Calculated properties

formula  symmetry  case  functional  pair separation r(Cl–N) for the most stable structure identified [Å]
Cu  Fm-3m  Cl-N pair (Cl on Cu's site and interstitial N), 108-site supercell  DFT (r2SCAN)  3.25